DFT results

We ran HSE06-D3(BJ)//r2SCAN+rVV10 on the etch step (*O)3Si(OH) + H2O(g) + H2O(g) → (*O)2Si(OH)2 + *OH + H2O(g) (H2O breaking the Si-O back bond, with a second H2O as the proton's relay) on a-SiO2 with a free-OH surface coverage of 1.4 groups/nm² (reaction site: Si, initial bonds to O: 1.62, 1.63, 1.65 and 1.66 Å, bond broken: 1.66 Å, cell area: 1.45 nm²) (remark: one patch of a glass that a learned potential made; one site of one small amorphous model; the surface is metastable, as it has a lower form) and found that its slab LUMO energy vs. vacuum after reaction, with any gas-phase product removed is -1.87 eV.